Calculated properties

## 4H-carborundum, nearest-neighbor V_C–Ti_Si pair, 4H polytype, charge +1, spin 1/2, on the hexagonal site of C and the quasi-cubic site of Si, about Cs symmetry, nucleus: C with 4 Si at 1.87 to 1.93 Å, 2.87 Å from the atom with the most spin
r2SCAN on HSE06 geometries results
remark: in a test radical the isotropic part was over 25% off the all-electron value
isotropic ¹³C hyperfine coupling constant: 42.9 MHz
dipolar ¹³C hyperfine coupling constant T (A∥ = a_iso + 2T): 6.51 MHz